First-principles data

| Formula | Space group | System | Functional | Result |
|---|---|---|---|---|
| third transition state in the aqueous cleavage of the B-O bond of B(OH)F-OSi(OH)3 (a cluster model of borosilicate glass) by water (helped by NH3) | - | 3 further explicit waters, etchant at 1 mol/L, associative path; at this point: B-O breaks | B3LYP-D4/C-PCM | interatomic distance r(B-O) for the bond to the departing group 2.270 Å; imaginary frequency (absolute value) 117 1/cm |
| Mo | Im-3m | B_i-O_i defect pair, 108-site supercell | r2SCAN | d(B–O) in the lowest-energy structure found 2.92 Å |
| transition state of the gas-phase ligand exchange Ir(hfac)(CO)2 + BH3 → IrH(CO)2 + BH2OC(CF3)(CHC(CF3)(O)) | - | singlet path, step 1 of 2; hfac: hexafluoroacetylacetonate | ωB97X-D3(BJ) | r_B–O (bond formed during the reaction) 1.78 Å; MBO of the B–O bond that forms in the reaction 0.38 |
| transition state in the aqueous cleavage of the B-O bond of [BF3-OSiH3]⁻ (a cluster model of borosilicate glass) by water | - | 3 further explicit waters, in pure water, direct path with no adduct; at this point: B-O forms and B-O breaks | B3LYP-D4/C-PCM | interatomic distance r(B-O) for the bond to the departing group 2.573 Å; imaginary frequency (absolute value) 244 1/cm; r(B–O, forming) 2.253 Å; ∠(forming bond, bond to LG) 179 deg |